First-principles data

r2SCAN run on SmVO4 (I41/a) finished: nearest neighbours (V–O) = 1.72 Å, nearest neighbours (Sm–O) = 2.42 Å